Simulation summary

Within HSE06 on r2SCAN geometries, an O atom (bonded to 2 Ga and 1 Zn; 3.70 Å from the defect) at an O vacancy holding one H (charge +1; as H on metal; the missing O was bonded to 3 In; nearest metals In at 1.9 Å, In at 2.1 Å, In at 2.1 Å, Zn at 3.2 Å and Zn at 3.4 Å) in reduced-density amorphous InGaZnO4 (ρ = 4.75 g cm⁻³) (remark: such values missed their lab check; a learned potential made the glass) is found to have a ¹⁷O QCC (C_Q) of 5.18 MHz. An O atom (bonded to 2 Ga and 2 Zn at 1.87 to 2.08 Å) in a-InGaZnO (In:Ga:Zn = 1:3:2) (quenched structure 3, no defects) was studied in HSE06 on r2SCAN geometries (remark: such values missed their lab check; a learned potential made the glass; the sign means little, as η is near 1), where its ¹⁷O QCC (C_Q) equals 2.45 MHz.